DFT results

With r2SCAN, we obtain for Y$_{3}$PS$_{2}$ (P-3m1) an electrical resistivity at 300 K of 20.3 micro-ohm cm. Calculations on Zr$_{3}$Au$_{2}$In (P4/mmm) with PBEsol yield an electrical resistivity at 300 K of 28.0 micro-ohm cm. With PBEsol, we obtain for SrMgCu$_{2}$Ga$_{2}$ (P-3m1) an electrical resistivity at 300 K of 12.6 micro-ohm cm. With PBEsol, we obtain for Ta$_{2}$PtAl$_{3}$ (R-3m) (cell parameters taken from Ta$_{2}$CoAl$_{3}$) an electrical resistivity at 300 K of 15.5 micro-ohm cm. With r2SCAN, we obtain for SrZnSi (P6$_{3}$/mmc) (remark: doubtful) an electrical resistivity at 300 K of 76.1 micro-ohm cm. Calculations on BaPdSb (P-6m2) with r2SCAN (remark: doubtful: two programs disagree under PBEsol) yield an electrical resistivity at 300 K of 29.6 micro-ohm cm. With r2SCAN, we obtain for Cd$_{5}$Ag (P-6m2) (cell parameters taken from Au$_{5}$Ag) an electrical resistivity at 300 K of 4.3 micro-ohm cm. Calculations on RhAuSn2 (P-3m1) (on the lattice of NiAuSn2) with r2SCAN yield an electrical resistivity at 300 K of 10.1 micro-ohm cm. Calculations on Ru$_{4}$RhAl$_{5}$ (P4/mmm) with r2SCAN yield an electrical resistivity at 300 K of 9.0 micro-ohm cm. Calculations on BaAuSn (Imm2) with PBEsol yield an electrical resistivity at 300 K of 56.7 micro-ohm cm. With r2SCAN, we obtain for Hf$_{4}$PdGa (I422) an electrical resistivity at 300 K of 77.8 micro-ohm cm. With PBEsol, we obtain for CaY$_{3}$ (P-6m2) (remark: doubtful) an electrical resistivity at 300 K of 150.0 micro-ohm cm.